Calculated properties

Ru6 cluster on W(110), lowest form found, unreacted with the surface; r2SCAN+rVV10 (remark: this method missed its lab check); per-atom dissociation energy of the supported cluster into isolated adatoms: 0.03 eV; E_detach (one atom to an isolated adatom): -0.02 eV; energy per atom above the bulk-metal reference: 0.03 eV; energy released per atom on forming the adsorbed cluster from free gas-phase atoms (positive if exothermic): 6.64 eV; reaction energy for dissociation into adsorbed fragments of 4 and 2 atoms: 0.14 eV; reaction energy for dissociation into adsorbed fragments of 3 and 3 atoms: 0.06 eV
W5 cluster on Ta(110), lowest form found, unreacted with the surface; RPBE (remark: the same calculation in r2SCAN+rVV10 missed its lab check); per-atom dissociation energy of the supported cluster into isolated adatoms: 0.55 eV; E_detach (one atom to an isolated adatom): 0.55 eV; energy per atom above the bulk-metal reference: 1.02 eV; energy released per atom on forming the adsorbed cluster from free gas-phase atoms (positive if exothermic): 6.63 eV; reaction energy for dissociation into adsorbed fragments of 3 and 2 atoms: 1.14 eV
Ir3 cluster on Ag(111), lowest form found, unreacted with the surface; DFT-PBEsol (remark: the same calculation in r2SCAN+rVV10 missed its lab check); per-atom dissociation energy of the supported cluster into isolated adatoms: 1.57 eV; E_detach (one atom to an isolated adatom): 2.52 eV; energy per atom above the bulk-metal reference: 2.94 eV; energy released per atom on forming the adsorbed cluster from free gas-phase atoms (positive if exothermic): 5.43 eV
2-atom Ni cluster on CH3-terminated Si(111), with one CH3 per top-layer Si atom, lowest form found, unreacted with the surface; HSE06+D3(BJ)//r2SCAN+rVV10 (remark: the same calculation in r2SCAN+rVV10 missed its lab check; an atom lies within the surface; may include a change of the surface itself; includes the cost of raising sunken adatoms to the surface); per-atom dissociation energy of the supported cluster into isolated adatoms: -0.74 eV; E_detach (one atom to an isolated adatom): -1.49 eV
a 4-atom Cu cluster on Ge(100)-(2×1), with one H on each dimer atom, lowest form found, unreacted with the surface; rev-vdW-DF2 (remark: the same calculation in r2SCAN+rVV10 missed its lab check; an atom lies within the surface; may include a change of the surface itself; includes the cost of raising sunken adatoms to the surface; rests on an intact structure that is metastable against reacting with the surface; the flat form isn't level); per-atom dissociation energy of the supported cluster into isolated adatoms: 0.65 eV; E_detach (one atom to an isolated adatom): 0.90 eV
2-atom Mo cluster on TiN(111), with a full layer of O in the places of the next N, and H on one O in three, lowest form found, unreacted with the surface; r2SCAN+rVV10 (remark: this method missed its lab check; rests on an intact structure that is metastable against reacting with the surface; an idealized termination); per-atom dissociation energy of the supported cluster into isolated adatoms: 1.06 eV; E_detach (one atom to an isolated adatom): 2.12 eV
Rh_4/ML-MoSe2 (ML = monolayer), lowest form found, unreacted with the surface; r2SCAN+rVV10 (remark: this method missed its lab check); per-atom dissociation energy of the supported cluster into isolated adatoms: 0.74 eV; energy per atom above the bulk-metal reference: 2.36 eV; energy released per atom on forming the adsorbed cluster from free gas-phase atoms (positive if exothermic): 3.42 eV
a 2-atom Ti cluster on 4H-SiC(0001), with one H on each top Si atom, lowest form found, including any reaction with the surface; r2SCAN+rVV10 (remark: this method missed its lab check; it reacts with the surface, and a lower structure may well be missing); per-atom dissociation energy of the supported cluster into isolated adatoms: 1.71 eV; energy per atom above the bulk-metal reference: 1.86 eV; energy released per atom on forming the adsorbed cluster from free gas-phase atoms (positive if exothermic): 3.02 eV
Ni2 cluster on Mo(110), lowest form found, unreacted with the surface; r2SCAN+rVV10 (remark: this method missed its lab check); per-atom dissociation energy of the supported cluster into isolated adatoms: 0.14 eV; E_detach (one atom to an isolated adatom): 0.28 eV; energy per atom above the bulk-metal reference: 0.22 eV; energy released per atom on forming the adsorbed cluster from free gas-phase atoms (positive if exothermic): 4.62 eV
a 6-atom Cu cluster on θ-TaN(0001), with a full layer of NH in the places of the next N, lowest form found, unreacted with the surface; RPBE (remark: the same calculation in r2SCAN+rVV10 missed its lab check; a lower flat form between the capping groups may have been missed; an idealized termination); per-atom dissociation energy of the supported cluster into isolated adatoms: 0.88 eV; E_detach (one atom to an isolated adatom): 0.85 eV; energy per atom above the bulk-metal reference: 1.33 eV; energy released per atom on forming the adsorbed cluster from free gas-phase atoms (positive if exothermic): 1.71 eV; reaction energy for dissociation into adsorbed fragments of 4 and 2 atoms: 1.94 eV; reaction energy for dissociation into adsorbed fragments of 3 and 3 atoms: 1.10 eV
Au3 cluster on Al(111), lowest form found, unreacted with the surface; DFT-PBEsol (remark: the same calculation in r2SCAN+rVV10 missed its lab check); per-atom dissociation energy of the supported cluster into isolated adatoms: 0.14 eV; E_detach (one atom to an isolated adatom): 0.22 eV; energy per atom above the bulk-metal reference: -0.18 eV; energy released per atom on forming the adsorbed cluster from free gas-phase atoms (positive if exothermic): 3.91 eV
a 6-atom Ir cluster on graphene, lowest form found, unreacted with the surface; r2SCAN+rVV10 (remark: this method missed its lab check); per-atom dissociation energy of the supported cluster into isolated adatoms: 3.07 eV; E_detach (one atom to an isolated adatom): 4.53 eV; energy per atom above the bulk-metal reference: 3.33 eV; energy released per atom on forming the adsorbed cluster from free gas-phase atoms (positive if exothermic): 4.24 eV; reaction energy for dissociation into adsorbed fragments of 4 and 2 atoms: 5.08 eV; reaction energy for dissociation into adsorbed fragments of 3 and 3 atoms: 5.28 eV
Mn_6/ML-MoS2 (ML = monolayer), lowest form found, unreacted with the surface; rev-vdW-DF2 (remark: the same calculation in r2SCAN+rVV10 missed its lab check); per-atom dissociation energy of the supported cluster into isolated adatoms: 1.10 eV; E_detach (one atom to an isolated adatom): 1.07 eV; energy released per atom on forming the adsorbed cluster from free gas-phase atoms (positive if exothermic): 2.08 eV
clean AlN(10-10) surface with an adsorbed Ru_2 cluster, lowest form found, unreacted with the surface; HSE06+D3(BJ)//r2SCAN+rVV10 (remark: the same calculation in r2SCAN+rVV10 missed its lab check); per-atom dissociation energy of the supported cluster into isolated adatoms: 0.77 eV; E_detach (one atom to an isolated adatom): 1.54 eV; energy released per atom on forming the adsorbed cluster from free gas-phase atoms (positive if exothermic): 3.73 eV
a 4-atom Co cluster on Ru(0001), with a quarter layer of O in hcp hollows (2×2), lowest form found, unreacted with the surface; r2SCAN+rVV10 (remark: this method missed its lab check; a larger cell may hold a lower, longer shape; rests on an intact structure that is metastable against reacting with the surface; the slab's magnetism may be an artefact); per-atom dissociation energy of the supported cluster into isolated adatoms: 0.58 eV; energy released per atom on forming the adsorbed cluster from free gas-phase atoms (positive if exothermic): 4.01 eV; reaction energy for dissociation into adsorbed fragments of 2 and 2 atoms: 1.06 eV
Cu6 adsorbed on single-layer 1T-PtSe2, lowest form found, unreacted with the surface; rev-vdW-DF2 (remark: the same calculation in r2SCAN+rVV10 missed its lab check); per-atom dissociation energy of the supported cluster into isolated adatoms: 0.61 eV; E_detach (one atom to an isolated adatom): 1.08 eV; energy per atom above the bulk-metal reference: 1.17 eV; energy released per atom on forming the adsorbed cluster from free gas-phase atoms (positive if exothermic): 2.43 eV; reaction energy for dissociation into adsorbed fragments of 4 and 2 atoms: 1.75 eV
a 2-atom Ag cluster on bare β-Si3N4(0001), lowest form found, unreacted with the surface; HSE06+D3(BJ)//r2SCAN+rVV10 (remark: the same calculation in r2SCAN+rVV10 missed its lab check; the surface is metastable, as it has a lower form; the flat form isn't level); per-atom dissociation energy of the supported cluster into isolated adatoms: 0.15 eV; E_detach (one atom to an isolated adatom): 0.29 eV; energy released per atom on forming the adsorbed cluster from free gas-phase atoms (positive if exothermic): 2.43 eV
a 3-atom Mo cluster on bare RuAl(110), lowest form found, unreacted with the surface; DFT-PBEsol (remark: the same calculation in r2SCAN+rVV10 missed its lab check); per-atom dissociation energy of the supported cluster into isolated adatoms: 0.19 eV; E_detach (one atom to an isolated adatom): 0.62 eV; energy per atom above the bulk-metal reference: 1.24 eV; energy released per atom on forming the adsorbed cluster from free gas-phase atoms (positive if exothermic): 5.88 eV
Au_5 supported on hydroxylated α-Al2O3 (0001) with 15.3 bridging OH/nm², lowest form found, unreacted with the surface; rev-vdW-DF2 (remark: the same calculation in r2SCAN+rVV10 missed its lab check; a larger cell may hold a lower, longer shape); per-atom dissociation energy of the supported cluster into isolated adatoms: 1.24 eV; E_detach (one atom to an isolated adatom): 1.02 eV; energy per atom above the bulk-metal reference: 1.32 eV; energy released per atom on forming the adsorbed cluster from free gas-phase atoms (positive if exothermic): 2.06 eV; reaction energy for dissociation into adsorbed fragments of 3 and 2 atoms: 1.05 eV
Zn_3/ML-WSe2 (ML = monolayer), lowest form found, unreacted with the surface; rev-vdW-DF2 (remark: the same calculation in r2SCAN+rVV10 missed its lab check); per-atom dissociation energy of the supported cluster into isolated adatoms: 0.12 eV; E_detach (one atom to an isolated adatom): 0.28 eV; energy per atom above the bulk-metal reference: 0.84 eV; energy released per atom on forming the adsorbed cluster from free gas-phase atoms (positive if exothermic): 0.27 eV
a 2-atom Rh cluster on bare WC(0001), ending in W, lowest form found, unreacted with the surface; DFT-PBEsol (remark: the same calculation in r2SCAN+rVV10 missed its lab check); per-atom dissociation energy of the supported cluster into isolated adatoms: 0.05 eV; E_detach (one atom to an isolated adatom): 0.09 eV; energy per atom above the bulk-metal reference: -0.11 eV; energy released per atom on forming the adsorbed cluster from free gas-phase atoms (positive if exothermic): 6.78 eV
clean GaAs(110) surface with an adsorbed Co_3 cluster, lowest form found, including any reaction with the surface; r2SCAN+rVV10 (remark: this method missed its lab check; an atom lies within the surface; it reacts with the surface, and a lower structure may well be missing; its magnetic state differs between methods); per-atom dissociation energy of the supported cluster into isolated adatoms: 0.51 eV; energy released per atom on forming the adsorbed cluster from free gas-phase atoms (positive if exothermic): 3.61 eV
Au5 cluster on Rh(111), lowest form found, unreacted with the surface; RPBE (remark: the same calculation in r2SCAN+rVV10 missed its lab check; a larger cell may hold a lower, longer shape); per-atom dissociation energy of the supported cluster into isolated adatoms: 0.10 eV; E_detach (one atom to an isolated adatom): 0.23 eV; energy per atom above the bulk-metal reference: -0.09 eV; energy released per atom on forming the adsorbed cluster from free gas-phase atoms (positive if exothermic): 2.55 eV; reaction energy for dissociation into adsorbed fragments of 3 and 2 atoms: 0.18 eV
supported Ni_6 cluster on bare β-phase Mo2N(001), lowest form found, unreacted with the surface; DFT-PBEsol (remark: the same calculation in r2SCAN+rVV10 missed its lab check); per-atom dissociation energy of the supported cluster into isolated adatoms: 0.10 eV; E_detach (one atom to an isolated adatom): 0.15 eV; energy per atom above the bulk-metal reference: 0.50 eV; energy released per atom on forming the adsorbed cluster from free gas-phase atoms (positive if exothermic): 4.96 eV; reaction energy for dissociation into adsorbed fragments of 4 and 2 atoms: 0.32 eV